DFT results

PBEsol ΔSCF on r2SCAN+rVV10 geometries run on pristine monoclinic HfO2(-111), F atom (in CF; bonded to C) of reacted CF2 (split into CF (on Hf and O) and F (on Hf)), adsorbed at an areal density of 0.76/nm² (remark: its lab check passed, but had no case like this; other products may be lower) finished: core-level F 1s binding energy (from the vacuum level of the adsorbate-free surface, calibrated to one measured line) = 692.21 eV
r2SCAN ΔSCF on r2SCAN+rVV10 geometries run on bare β-Si3N4 (0001) surface, F atom (bonded to C, and to Si of the surface) of intact adsorbed hexafluorobutadiene, adsorbed at an areal density of 0.67/nm² (remark: its lab check passed, but had no case like this; the surface is metastable, as it has a lower form; at best metastable, as a reacted form is lower; less sure, as electrons probably drifted into a level that the hole pulls down) finished: core-level F 1s binding energy (from the vacuum level of the adsorbate-free surface, calibrated to one measured line) = 695.32 eV
r2SCAN ΔSCF on r2SCAN+rVV10 geometries run on OH-terminated amorphous InGaZnO4 (6.9 OH nm⁻²), F atom (in a molecule with no bond to the surface; bonded to H; accepting 2 H bonds from O, donating an H bond to O) of intact adsorbed HF, adsorbed at an areal density of 0.86/nm² (remark: its lab check passed, but had no case like this; one small patch, and a learned potential made the glass; the surface is metastable, as it has a lower form; at best metastable, as a reacted form is lower; a bond of the surface opens) finished: core-level F 1s binding energy (from the vacuum level of the adsorbate-free surface, calibrated to one measured line) = 689.45 eV
PBEsol ΔSCF on r2SCAN+rVV10 geometries run on In2O3(111) (bixbyite, clean surface), F atom (in F3Si; bonded to Si; one of 3 alike) of reacted SiF4 (split into F3Si (on O) and F (on In)), adsorbed at an areal density of 0.56/nm² (remark: its lab check passed, but had no case like this; other products may be lower) finished: core-level F 1s binding energy (from the vacuum level of the adsorbate-free surface, calibrated to one measured line) = 692.13 eV
r2SCAN ΔSCF on r2SCAN+rVV10 geometries run on bare AlN(10-10), F atom (bonded to Al of the surface) of reacted F2 (split into 2 × F (on Al)), coverage 1.08 per nm² (remark: its lab check passed, but had no case like this; other products may be lower) finished: core-level F 1s binding energy (from the vacuum level of the adsorbate-free surface, calibrated to one measured line) = 689.23 eV
r2SCAN ΔSCF on r2SCAN+rVV10 geometries run on amorphous SiO2 with 2.1 OSiMe3 and 2.1 OH per nm², F atom (bonded to Hf; one of 4 alike) of intact adsorbed HfF4, coverage 0.69 per nm² (remark: its lab check passed, but had no case like this; one small patch, and a learned potential made the glass; the surface is metastable, as it has a lower form) finished: core-level F 1s binding energy (from the vacuum level of the adsorbate-free surface, calibrated to one measured line) = 689.59 eV
PBEsol ΔSCF on r2SCAN+rVV10 geometries run on hydroxylated monoclinic ZrO2(-111), with 4.5 bridging OH per nm², F atom (bonded to B, and to Zr of the surface; accepting an H bond from O; one of 2 alike) of intact adsorbed BF3, coverage 0.75 per nm² (remark: its lab check passed, but had no case like this; a bond of the surface opens) finished: core-level F 1s binding energy (from the vacuum level of the adsorbate-free surface, calibrated to one measured line) = 691.07 eV